According to LC-ωPBE-D3(BJ)/SMD//B3LYP-D4, the Si–H bond-breaking reaction of the model silicon cluster Si(SiH3)F2-H with NH2O⁻ in water (extra explicit waters: 3, etchant: 1 M, mechanism: associative) (remark: this method missed its lab check) has a Gibbs energy change ΔG for forming the prereaction complex from the separated reactants at 25 °C of 27.7 kJ/mol, a relative Gibbs energy of intermediate 1 (adduct, 25 °C, separated reactants = 0) of -59.2 kJ/mol, a ΔG(TS2, Si–O formation + H transfer) vs. separated reactants at 25 °C of -14.8 kJ/mol, a ΔG(IM2) relative to isolated reactants (adduct, T = 25 °C) of -34.8 kJ/mol, a relative Gibbs energy of transition state 3 (separated reactants = 0), Si–H bond cleavage and H transfer, 25 °C of -8.9 kJ/mol and a ΔG of the product complex vs. separated reactants (25 °C) of -137.9 kJ/mol.

At the ωB97X-D3(BJ) level, the transition state for the gas-phase protolysis reaction GeH2(NH2)2 + NH3 → GeH(NH2)3 + H2 (reaction path with 2S+1 = 1) shows an abs(ν_imag) of 1329 cm⁻¹ and a sum of Hirshfeld charges on the atoms of the first reactant of -0.15 e.

At the LAK on r2SCAN geometries level, InGaZnO4 (R3m) doped with selenium to 7.7×10²⁰ atoms/cm³ (1.56% of the oxygen sites) (Ga and Zn each in their own layers, supercell of neutral dopants, 3m dopant site with 1 Ga and 3 Zn nearest neighbors, lattice constants from undoped r2SCAN, SOC not included) (remark: not checked against measurements; another form is close in energy, and other methods may prefer it) shows a number of free carriers per dopant atom in the host bands of 0.00.

According to r2SCAN on r2SCAN+rVV10 geometries, a Pt atom (bonded to 4 C, and to 3 Rh of the surface) of intact adsorbed Pt(MeCp)Me3 on clean Rh(111) (at a coverage of 1.01/nm²) (remark: partly dissociated, with a bond stretched by over 18%) has a ground-state QTAIM charge of Pt of 0.30 e, a Bader charge of Pt with the core hole (hole charge included) of 0.24 e and a core-hole-induced increase in the adsorbate's Bader electron count (overestimates CT) of 0.94.

At the DD-PBE0 on HSE06 geometries level, a hafnium substitutional on aluminum next to the aluminum vacancy in α-Al2O3 (charge 0, spin 1, about C1 symmetry, nucleus: Al with 6 O at 1.84 to 1.99 Å, 3.38 Å from the atom with the most spin) shows an e²qQ/h of ²⁷Al of -2.11 MHz and an integrated spin magnetization in the atom's Voronoi volume of -0.004 electrons.

At the DFT (r2SCAN) level, AlN:Li,Ta (16.7 and 16.7 cat%, respectively), layered hexagonal structure with the layers fixed flat (fully relaxed Al32Li8Ta8N48 supercell, one special quasi-random structure) (remark: not checked against measurements) shows a lattice parameter a of 3.365 angstrom and a lattice constant c of 4.268 angstrom.

According to DFT (PBEsol), Ni at the coincidence interface of Ru(0001) with O-terminated α-quartz SiO2(0001) (one solute atom per 0.82 nm², matched at 13:4 surface cells, rotated by 13.9°, SiO2 strained by -0.9% and -0.9%) (remark: the same calculation in r2SCAN missed its lab check; an idealized interface, with no sites tried inside the SiO2; the fracture surfaces are metastable; the bare oxygen-rich face may have a lower form) has a change in Griffith work of interfacial separation per solute atom (Rice-Wang, negative if embrittling), solute on the ruthenium fracture surface of -0.48 eV.

According to PBEsol on HSE06 geometries, a palladium substitutional on hafnium in monoclinic HfO2 (charge +1, spin 1/2, about C1 symmetry, nucleus: Hf with 7 O at 2.04 to 2.32 Å, 2.32 Å from the atom with the most spin) has an integrated spin magnetization in the atom's Voronoi volume of -0.008 electrons.